With HISS, we obtain for a near-interfacial Ge DB with three back bonds to Si in a stack of SiO2 on strain-relaxed (001) Si0.75Ge0.25 (0.5 Å into the Si0.75Ge0.25 from interface 2, total charge 0, reaction: Ge• + HCl → Ge-Cl + H) (remark: one path at one site in one model; the released atom ends up bonded, not free; not checked against measurements) an IS energy referenced to the separated reactants, neutral dangling bond and gas-phase HCl of 0.15 eV, an energy of the transition state with respect to the neutral dangling bond plus free HCl of 1.18 eV and an energy of the final state with respect to the neutral dangling bond plus free HCl of 0.27 eV. Calculations on an O₂Ge-back-bonded Ge dangling bond near the GeO2/Ge(001) interface of model 2 (1.1 Å into the amorphous GeO2 from interface 1, total charge 0, reaction: Ge• + HCl → Ge-Cl + H) with RPBE (remark: one path at one site in one model; the released atom ends up bonded, not free; may include a change elsewhere in the stack; the start is hardly a minimum; not checked against measurements) yield an IS energy referenced to the separated reactants, neutral dangling bond and gas-phase HCl of 1.35 eV. With hybrid DFT (HSE06), we obtain for a Ge dangling-bond centre with two Ge and one Si neighbours near the interface of SiO2 and relaxed Si0.25Ge0.75(001) (0.5 Å into the Si0.25Ge0.75 from interface 2, total charge 0, reaction: Ge• + HCl → Ge-Cl + H) (remark: one path at one site in one model; not checked against measurements) an IS energy referenced to the separated reactants, neutral dangling bond and gas-phase HCl of 0.10 eV, an energy of the final state with respect to the neutral dangling bond plus free HCl of 1.30 eV and a ΔE_rxn (separated reactants → separated products) of 1.20 eV.